Crystal  Space group  Functional  Result
MgGa2O4  Cm  r²SCAN  Ga 4s orbital occupancy per atom 0.5; centre of gravity of the occupied Ga 4s states with respect to the top of the valence band -5.35 eV; Ga 4p orbital occupancy per atom 0.8; centre of gravity of the occupied Ga 4p states with respect to the top of the valence band -3.25 eV; O 2p orbital occupancy per atom 5.1; centre of gravity of the occupied O 2p states with respect to the top of the valence band -2.06 eV
C24H38N8O8  P-1  r²SCAN+rVV10  N 2p orbital occupancy per atom 3.7; centre of gravity of the occupied N 2p states with respect to the top of the valence band -5.67 eV
CsTl2F3  Pmc2_1  r²SCAN+rVV10  Cs 5p orbital occupancy per atom 5.9; centre of gravity of the occupied Cs 5p states with respect to the top of the valence band -6.44 eV; Tl 6s orbital occupancy per atom 1.7; centre of gravity of the occupied Tl 6s states with respect to the top of the valence band -3.15 eV; Tl 6p orbital occupancy per atom 0.7; centre of gravity of the occupied Tl 6p states with respect to the top of the valence band -2.93 eV
Ba2ZnSbS5  Cmc2_1  r²SCAN+rVV10  Sb 5p orbital occupancy per atom 2.4; S 3p orbital occupancy per atom 5.1; band center ε_3p − EF of occupied S states -2.34 eV
Nb4MoS10  R3m  r²SCAN+rVV10  Nb 4d orbital occupancy per atom 4.0; Mo 4d orbital occupancy per atom 5.1; band center ε_4d − EF of occupied Mo states -3.40 eV; S 3p orbital occupancy per atom 4.4; band center ε_3p − EF of occupied S states -3.29 eV
Y2Ga9Al  P4/mmm  r²SCAN  Y 4d orbital occupancy per atom 2.4; band center ε_4d − EF of occupied Y states -2.78 eV; Ga 4s orbital occupancy per atom 1.1; band center ε_4s − EF of occupied Ga states -5.89 eV; Ga 4p orbital occupancy per atom 1.9; band center ε_4p − EF of occupied Ga states -3.76 eV
NaGdP4O12  P2_1/c  r²SCAN  O 2p orbital occupancy per atom 5.0; centre of gravity of the occupied O 2p states with respect to the top of the valence band -2.65 eV
Ru5Pt7  Cm  r²SCAN  Ru 4d orbital occupancy per atom 7.1; band center ε_4d − EF of occupied Ru states -3.17 eV; Pt 5d orbital occupancy per atom 8.9; band center ε_5d − EF of occupied Pt states -3.93 eV
Mg3Au3Zn2  Immm  r²SCAN  Au 5d orbital occupancy per atom 9.8; band center ε_5d − EF of occupied Au states -5.21 eV; Zn 3d orbital occupancy per atom 10; band center ε_3d − EF of occupied Zn states -7.88 eV
NbRh2Pd  P4/mmm  r²SCAN  Nb 4d orbital occupancy per atom 4.0; band center ε_4d − EF of occupied Nb states -3.32 eV; Rh 4d orbital occupancy per atom 8.2; band center ε_4d − EF of occupied Rh states -2.87 eV; Pd 4d orbital occupancy per atom 9.1; band center ε_4d − EF of occupied Pd states -3.80 eV
Sc2Ir5GaB2  P4/mbm  r²SCAN  Ga 4p orbital occupancy per atom 2.4; band center ε_4p − EF of occupied Ga states -4.46 eV; B 2p orbital occupancy per atom 2.6; band center ε_2p − EF of occupied B states -5.45 eV
AgNiTe2  R-3m  r²SCAN  Ag 4d orbital occupancy per atom 9.9; band center ε_4d − EF of occupied Ag states -4.58 eV; Ni 3d orbital occupancy per atom 8.8; band center ε_3d − EF of occupied Ni states -2.21 eV; Te 5s orbital occupancy per atom 1.9; band center ε_5s − EF of occupied Te states -11.80 eV
AcAg2Zn3  P6/mmm  r²SCAN  Ac 6d orbital occupancy per atom 3.0; band center ε_6d − EF of occupied Ac states -2.20 eV; Ac 5f orbital occupancy per atom 0.5; band center ε_5f − EF of occupied Ac states -3.04 eV; Ag 4d orbital occupancy per atom 9.8; band center ε_4d − EF of occupied Ag states -5.31 eV
Ta2NbMoB4  Amm2  r²SCAN  B 2p orbital occupancy per atom 2.5; band center ε_2p − EF of occupied B states -4.97 eV
TiVCP  P6_3mc  r²SCAN  P 3p orbital occupancy per atom 3.7; band center ε_3p − EF of occupied P states -3.89 eV
NbMnCo4  F-43m  r²SCAN  Nb 4d orbital occupancy per atom 4.5; band center ε_4d − EF of occupied Nb states -2.92 eV; Mn 3d orbital occupancy per atom 5.6; band center ε_3d − EF of occupied Mn states -2.74 eV; Co 3d orbital occupancy per atom 7.8; band center ε_3d − EF of occupied Co states -2.81 eV